Computed values

[DFT (r2SCAN)] Ba2Ag5Al5 (Amm2): hyperbolic window width = 0.00 eV, avg. Im ε_inter for λ from 800 to 2500 nm = 35
[DFT (r2SCAN)] intermetallic BaPt₃Ga₂ (P6/mmm): hyperbolic window width = 0.00 eV, avg. Im ε_inter for λ from 800 to 2500 nm = 35